Computed values

PBE+D3(BJ) run on TaMo3S8 in Imm2, +1% uniaxial strain along [001] (remark: doubtful) finished: density of states within about 0.4 eV of the Fermi energy = 0.228 states/eV per atom
GGA-PBEsol run on W2CrO9 in Cmmm, lattice fixed to that of W2MoO9 (remark: doubtful) finished: density of states within about 0.4 eV of the Fermi energy = 0.259 states/eV per atom
GGA-PBE run on Ta8Nb2Ge5 in C2/m (remark: doubtful: the cells may differ in a second way, such as a distortion that only some of them made, so their differences needn't come from the stated change) finished: density of states within about 0.4 eV of the Fermi energy = 0.492 states/eV per atom
LDA run on CoPtSi4 in R-3m finished: density of states within about 0.4 eV of the Fermi energy = 0.233 states/eV per atom